DFT results

Ti2CdC MAX phase(0001) slab | PBEsol | surface energy per unit area 1.58 J m⁻²
Zr3GaO(132) slab (space group Cmcm) | r2SCAN | surface energy per unit area 1.85 J m⁻²
V2B3 (space group Cmcm), (101) surface | r2SCAN | surface energy per unit area 3.00 J m⁻²
AgTe5 (space group Cmcm), (023) surface | r²SCAN+rVV10 | surface energy per unit area 0.36 J m⁻²
Na2Pd6B(110) slab (space group Fm-3m) | r2SCAN | surface energy per unit area 1.29 J m⁻²
Y4Co3Ga16 (space group P4/mmm), (103) surface, no spin | r2SCAN | surface energy per unit area 1.32 J m⁻²
LaY5Cu4(120) slab (space group P4/m) | r2SCAN | surface energy per unit area 1.06 J m⁻²
SrRuSi2(061) slab (space group Cmcm) | r2SCAN | surface energy per unit area 0.97 J m⁻²
MgZn3Te4(100) slab (space group P-43m) | r2SCAN | surface energy per unit area 0.40 J m⁻²
Cs2CaSe2(211) slab (space group Ibam) | r²SCAN+rVV10 | surface energy per unit area 0.35 J m⁻²
SrBi4S7(20-3) slab (space group Cm) | r²SCAN+rVV10 | surface energy per unit area 0.53 J m⁻²
CuIn3P2Se2(001) slab (space group P-4m2) | r²SCAN+rVV10 (remark: may be polar) | surface energy per unit area 1.06 J m⁻²